Simulation summary

gas-phase reaction TaCl(NMe2)4 → TaCl(NMe2)3 + NMe2 / r2SCAN-D4//PBE0-D3(BJ) (remark: not checked against measurements) / BDE_298 279.6 kJ/mol
the gas-phase reaction GaBr3(NCMe) → GaBr3 + MeCN, NCMe: acetonitrile / ωB97M(2)//PBE0-D3(BJ) (remark: this method missed its lab check) / BDE_298 79.4 kJ/mol
gas-phase reaction GeMe3(CF3) → GeMe2(CF3) + Me / PBE0-D3(BJ) / BDE_298 333.1 kJ/mol / entropy of reaction, ΔS_rxn (T = 298 K, P = 1 bar) 172 J/(mol K)
gas-phase reaction Nb(O)Et3 → Nb(O)Et2 + Et / CCSD(T)//PBE0-D3(BJ) (remark: not checked against measurements) / BDE_298 261.0 kJ/mol
the gas-phase reaction Ag(iPr-amd) → Ag + iPr-amd, iPr-amd: N,N'-diisopropylacetamidinato / ωB97M(2)//PBE0-D3(BJ) (remark: not checked against measurements) / BDE_298 208.5 kJ/mol
the gas-phase reaction Ru(EtCp)Me(CO)2 → Ru(EtCp)Me(CO) + CO / PBE0-D3(BJ) (remark: this method missed its lab check) / BDE_298 220.4 kJ/mol / entropy of reaction, ΔS_rxn (T = 298 K, P = 1 bar) 166 J/(mol K)
the gas-phase reaction ZrMe(OMe)3 → ZrMe(OMe)2 + OMe / r2SCAN-D4//PBE0-D3(BJ) (remark: not checked against measurements) / BDE_298 467.7 kJ/mol
the gas-phase reaction Ti(SiMe3)(OMe)3 → Ti(OMe)3 + SiMe3 / ωB97M-V//PBE0-D3(BJ) (remark: not checked against measurements) / BDE_298 192.2 kJ/mol / Gibbs free energy change of the reaction at 298 K and 1 bar 130 kJ/mol / Gibbs free energy change of the reaction at 500 K and 1 bar 85 kJ/mol / Gibbs free energy change of the reaction at 700 K and 1 bar 41 kJ/mol
gas-phase reaction Rh(allyl)(CO)3 → Rh(allyl)(CO)2 + CO / ωB97M(2)//PBE0-D3(BJ) (remark: not checked against measurements) / BDE_298 51.7 kJ/mol
the gas-phase reaction Mo(tBu)F5 → MoF5 + tBu / ωB97M(2)//PBE0-D3(BJ) / BDE_298 107.7 kJ/mol
gas-phase reaction Mg(mmp)2 → Mg(mmp) + mmp, mmp: 1-methoxy-2-methyl-2-propoxo / PBE0-D3(BJ) (remark: not checked against measurements) / BDE_298 459.0 kJ/mol / entropy of reaction, ΔS_rxn (T = 298 K, P = 1 bar) 217 J/(mol K)
the gas-phase reaction Ir(allyl)(cod) → Ir(cod) + allyl, cod: 1,5-cyclooctadiene / ωB97M-V//PBE0-D3(BJ) (remark: not checked against measurements) / BDE_298 381.1 kJ/mol / Gibbs free energy change of the reaction at 298 K and 1 bar 323 kJ/mol / Gibbs free energy change of the reaction at 500 K and 1 bar 282 kJ/mol / Gibbs free energy change of the reaction at 700 K and 1 bar 241 kJ/mol
the gas-phase reaction SnMe3(SH) → SnMe3 + SH / r2SCAN-D4//PBE0-D3(BJ) (remark: not checked against measurements) / BDE_298 314.1 kJ/mol
gas-phase reaction MoCp(allyl)(CO)2 → Mo(allyl)(CO)2 + Cp / r2SCAN-D4//PBE0-D3(BJ) (remark: not checked against measurements; a ground state's spin is unsure) / BDE_298 451.2 kJ/mol
gas-phase reaction GaMe2Et → GaMe2 + Et / PBE0-D3(BJ) (remark: not checked against measurements) / BDE_298 283.2 kJ/mol / entropy of reaction, ΔS_rxn (T = 298 K, P = 1 bar) 176 J/(mol K)
gas-phase reaction MoCl5I → MoCl5 + I / ωB97M(2)//PBE0-D3(BJ) / BDE_298 8.7 kJ/mol
gas-phase reaction SiMe3(NMe2) → SiMe2(NMe2) + Me / ωB97M(2)//PBE0-D3(BJ) / BDE_298 384.1 kJ/mol
the gas-phase reaction Si(NMe2)3(OAc) → Si(NMe2)3 + OAc / ωB97M(2)//PBE0-D3(BJ) (remark: not checked against measurements) / BDE_298 525.3 kJ/mol
gas-phase reaction Ge(NH2)2(NMe2)2 → Ge(NH2)(NMe2)2 + NH2 / r2SCAN-D4//PBE0-D3(BJ) (remark: not checked against measurements) / BDE_298 325.1 kJ/mol
gas-phase reaction TiCl3(NCO) → TiCl3 + NCO / ωB97M(2)//PBE0-D3(BJ) (remark: not checked against measurements) / BDE_298 394.2 kJ/mol
gas-phase reaction HfCl3(acac) → HfCl3 + acac, acac: acetylacetonato / ωB97M-V//PBE0-D3(BJ) (remark: not checked against measurements) / BDE_298 530.7 kJ/mol / Gibbs free energy change of the reaction at 298 K and 1 bar 470 kJ/mol / Gibbs free energy change of the reaction at 500 K and 1 bar 428 kJ/mol / Gibbs free energy change of the reaction at 700 K and 1 bar 387 kJ/mol
the gas-phase reaction VF4 → VF3 + F / ωB97M-V//PBE0-D3(BJ) (remark: unsure, as CCSD(T) disagrees) / BDE_298 438.8 kJ/mol / Gibbs free energy change of the reaction at 298 K and 1 bar 397 kJ/mol / Gibbs free energy change of the reaction at 500 K and 1 bar 368 kJ/mol / Gibbs free energy change of the reaction at 700 K and 1 bar 339 kJ/mol
gas-phase reaction MgBr → Mg + Br / ωB97M-V//PBE0-D3(BJ) (remark: not checked against measurements) / BDE_298 233.5 kJ/mol / Gibbs free energy change of the reaction at 298 K and 1 bar 210 kJ/mol / Gibbs free energy change of the reaction at 500 K and 1 bar 194 kJ/mol / Gibbs free energy change of the reaction at 700 K and 1 bar 177 kJ/mol
gas-phase reaction CF3I → CF2I + F / ωB97M-V//PBE0-D3(BJ) / BDE_298 502.6 kJ/mol / Gibbs free energy change of the reaction at 298 K and 1 bar 455 kJ/mol / Gibbs free energy change of the reaction at 500 K and 1 bar 423 kJ/mol / Gibbs free energy change of the reaction at 700 K and 1 bar 390 kJ/mol